compound	space group	method	result
WTa4	No. 166	HSE03	min. optical phonon freq. at Γ (imag. as negative) 129.1 1/cm
PbSn4SeTe4	No. 8	r²SCAN	effective mass of electrons 0.14 m0
Ga2Al4Ca3	No. 189	r²SCAN	calculated density 3.132 g/cm3; mean nearest-neighbour distance 2.848 angstrom; a 7.059 angstrom; c 4.516 angstrom; mean bond length between the Ga site and its 9 nearest neighbours 2.963 angstrom
SnCoMn2	No. 216	HSE06	calculated band-gap energy 0.0 eV